r2SCAN gives an In atom (neighbours O at 2.00, 2.12, 2.13 and 2.18 Å; H at 1.93 Å; nearest metal Ga at 3.08 Å; 1.93 Å from the defect) at an O vacancy holding one H (charge 0; as H on metal; the missing O was bonded to 2 In and 1 Zn; nearest metals In at 1.8 Å, In at 2.0 Å, In at 2.6 Å, Ga at 3.2 Å and Ga at 3.3 Å) in amorphous InGaZnO₄ quenched at 270 K/ps (remark: a learned potential made the glass; this form is never the stable one in HSE06) a net s spin on the atom (in its PAW sphere) of 0.005 electrons, a net p spin on the atom (in its PAW sphere) of 0.007 electrons and a net d spin on the atom (in its PAW sphere) of 0.002 electrons.